Calculated properties

Calculations on a Na atom occupying a Si lattice site in 4H-silicon carbide [#186] (4H, Si(k) site, neutral charge state, 3 unpaired electrons) with GGA-PBEsol (remark: from a small supercell, whose images affect the defect strongly) yield a Na self-force constant along the softest principal axis of 6.6 eV/Å², an on-site IFC of Na (intermediate axis) of 7.8 eV/Å² and an on-site spring constant k_max of sodium in the direction of greatest stiffness of 7.9 eV/Å².